First-principles data

- TiN(111) with θ(O) = 1 at the next N sites and θ(H) = 1/3 on top of the O, bis(acetylacetonato)dicarbonylruthenium adsorbed, cell footprint 1.62 nm²: rev-vdW-DF2//r²SCAN+rVV10 (remark: not checked against measurements) E_ads of the molecule (negative = bound) -0.85 eV
- amine-functionalized monoclinic HfO2(001) bearing 3.8 bridging NH2 and 3.8 bridging OH groups per square nanometer, reaction N-H* + Ru(tmm)(CO)3 → N-Ru(CO)3(tmm·H)* (Ru(tmm)(CO)3 = tricarbonyl(trimethylenemethane)ruthenium), cell footprint 1.06 nm²: r²SCAN+rVV10 (remark: the slab has a lower form) d_H-C (new bond, product state) 1.09 Å, d_Ru-N (new bond, product state) 2.20 Å
- SiOCH, modeled as methylated amorphous SiO2 with 2.8 Si-CH3 and 1.4 OH per nm², reaction O-H* + Mn(iPr-amd)2 → O-Mn(iPr-amd)* + HiPr-amd (Mn(iPr-amd)2 = bis(N,N'-diisopropylacetamidinato)manganese) at a full inhibitor layer of (dimethylamino)trimethylsilane (bound by SiMe3(NMe2) + H* → SiC3H9* + C2H7N; 0.7 per nm²), cell footprint 1.45 nm²: ωB97M-V//r²SCAN+rVV10 (remark: not checked against measurements; one patch of a glass that a learned potential made; the slab may have a lower form) reaction energy with the products still adsorbed, referenced to the separated reactants -1.76 eV, ΔE_r for non-interacting reactants going to non-interacting products 0.22 eV
- clean (110) surface of tungsten, reaction [C6H5N]H* + Hf(NMe2)4 → [C6H5N]Hf(NMe2)3* + HNMe2 (Hf(NMe2)4 = tetrakis(dimethylamido)hafnium) at a full inhibitor layer of aniline (bound by aniline → C6H6N* + ½ H2; 2.7 per nm²), less one molecule per cell,, cell footprint 1.48 nm²: r²SCAN+rVV10 d_short(H-N) of the reacting pairs at the TS 1.23 Å, longer reacting H–N bond distance at the saddle point 1.43 Å, d_short(Hf-N) of the reacting pairs at the TS 2.19 Å, longer reacting Hf–N bond distance at the saddle point 3.92 Å